With DFT-LDA, we obtain for SnSSe (S-Sn-Se from the top) on GaSe in the AbbA AcB stacking (sites lettered from the bottom, anions in capitals, strained to a common lattice) (remark: not checked against measurements) a relative stacking energy (AbbA BaC set to zero) of 67.01 meV per unit cell, a van der Waals gap (distance between facing atomic planes) of 3.762 Å and a ΔV (top vacuum − bottom vacuum) of -346.0 mV. With rev-vdW-DF2, we obtain for a bilayer of HfSSe (Se-Hf-S from the bottom) on GaSe in AbbA CbA stacking (sites lettered from the bottom, anions in capitals, strained to a common lattice) (remark: not checked against measurements; sensitive to the choice of valence shells) a relative stacking energy (AbbA BaC set to zero) of -14.78 meV per unit cell and a van der Waals gap (distance between facing atomic planes) of 3.101 Å. Calculations on an antiparallel bilayer of CdI2-type ZnBr2 on GaSe in AbbA CbA stacking (sites lettered from the bottom, anions in capitals, strained to a common lattice) with r2SCAN+rVV10 (remark: not checked against measurements) yield a relative stacking energy (AbbA BaC set to zero) of 1.01 meV per unit cell, a van der Waals gap (distance between facing atomic planes) of 3.307 Å, a ΔV (top vacuum − bottom vacuum) of 84.4 mV, a LB mode frequency (rigid-layer approximation) of 25.6 1/cm and a sheet density of electrons donated by the lower layer to the upper layer of -2.13 ×10¹² cm⁻².